First-principles data

At the r2SCAN+rVV10 level, C2H4 adsorbed on TiN(111), with a full layer of O in the places of the next N (coverage 1.08 per nm², intact) (remark: an idealized termination) shows a minimum nonbonded C(ads)···Ti(surf) distance of 3.82 Å, a largest C-C bond length change upon adsorption of 0.001 Å and a largest adsorption-induced change in C-H bond length of 0.001 Å.

According to DD-RSH-CAM, Sn incorporated on the Si sublattice (SnSi) in B20 RuSi has a distance between Sn and its nearest neighbor Ru in the 0 charge state of 2.52 Å, a magnitude of the Sn displacement from its lattice site for defect charge 0 of 0.06 Å, a distance between Sn and its nearest neighbor Ru in the -1 charge state of 2.54 Å and a magnitude of the Sn displacement from its lattice site for defect charge -1 of 0.03 Å.

According to PBE0-D3(BJ)//ωB97X-D3(BJ), the reactant complex of the gas-phase reaction Al(CH3CH(CH3)O)(CH3)2 + SiF(OSiH3)3 → Al(CH3)2F + Si(OSiH3)3(OCH(CH3)2) (singlet; second reactant: a molecular model of a fluoride; surface modeled: silica) (remark: not checked against measurements) has a ΔH(298 K) relative to separated reactants of -116.3 kJ mol⁻¹.

According to ωB97M-V//ωB97X-D3(BJ), the gas-phase dissociation ZrCp(NMe2)⁻ → Zr(NMe2) + Cp⁻ (remark: not checked against measurements; a ground state's spin is unsure) has a dissociation energy at 0 K of 2.81 eV.

According to B3LYP-D4/C-PCM with no outer waters, [Ta(C2H6O7P2)(OH)3(H2O)] in water (octahedral, singlet, ligand bound by 2 phosphoryl O, protonated at alcohol O and phosphoryl O ×2; ligand, in any protonation state: 1-hydroxyethane-1,1-diphosphonate) has a largest harmonic vibrational wave number ν̃ of 3843 1/cm.

At the transition-state theory with Eckart tunneling on r2SCAN-D4//ωB97X-D3(BJ) level, the gas-phase reaction Hf(N(CH3)2)3Cp + cyclo[NHSiH2NHSiH2] → Hf(cyclo[NSiH2NHSiH2])(N(CH3)2)2Cp + HN(CH3)2 (second reactant: a molecular model of a silazane ring of two Si; surface modeled: silicon nitride) (remark: not checked against measurements; a structure keeps a stray imaginary mode) shows a log10 k at 100 °C (high-pressure limit, k in cm³ molecule⁻¹ s⁻¹) of -17.7, a log10 k at 200 °C (high-pressure limit, k in cm³ molecule⁻¹ s⁻¹) of -17.5, a log10 k at 300 °C (high-pressure limit, k in cm³ molecule⁻¹ s⁻¹) of -17.3 and a log10 k at 400 °C (high-pressure limit, k in cm³ molecule⁻¹ s⁻¹) of -17.1.

According to LAK on r2SCAN geometries, an O atom (bonded to 1 In and 3 Zn; 2.38 Å from the defect) at interstitial H (charge +1; as a hydroxyl; nearest metals Ga at 2.4 Å, Zn at 2.5 Å, Zn at 2.8 Å, Zn at 2.9 Å and Zn at 2.9 Å) in a-In–Ga–Zn–O with cation ratio In:Ga:Zn = 1:3:2 (remark: such values missed their lab check; a learned potential made the glass; the sign means little, as η is near 1) has a C_Q(¹⁷O) of -1.68 MHz.

According to r2SCAN on r2SCAN+rVV10 geometries, one Ne atom in amorphous-phase TiO2 (remark: not checked against measurements; a learned potential made the glass) has an energy of solution at the energetically preferred site (w.r.t. the free gas, negative means bound, median of 5 model cells) of 0.31 eV.